Computed values

| formula | symmetry | functional | Zr quadrupolar coupling constant C_Q (absolute value) [MHz] | highest ν_NQR(Zr) [MHz] | V_zz at the Ge nucleus [×10²¹ V/m²] | EFG asymmetry (Ge) | Ge quadrupolar coupling constant C_Q (absolute value) [MHz] | highest ν_NQR(Ge) [MHz] |
|---|---|---|---|---|---|---|---|---|
| ScZrGe | P4/nmm | DFT-r2SCAN | 14.5 | 4.35 | -2.71 | 0.00 | 12.8 | 2.14 |